Calculated properties

PdNi, slab cut parallel to the (100) plane, about 13 Å thick ({111} on the underlying cubic axes) | vdW-DF-C09 | magnetic moment 0.55 Bohr magnetons per atom